* triclinic Sr2AtO6H (P1, No. 1): r2SCAN enthalpy of formation -1.58 eV per atom